First-principles data

| Formula | System | Functional | Remark | in-plane surface stress τ in the direction of the 5.13 Å cell vector (positive in tension) [N/m] | Surface stress σ_s perpendicular to the 5.13 Å cell vector (negative if compressive) [N/m] | Magnitude of the surface shear stress along the 5.13 Å cell edge [N/m] |
|---|---|---|---|---|---|---|
| m-ZrO2 (001) slab in vacuum (P21/c, 6 cation layers) | after adsorption of 1 H2O per 27 Å² on each of the two surfaces | r²SCAN+rVV10 | not checked against measurements | 0.28 | 1.47 | 0.59 |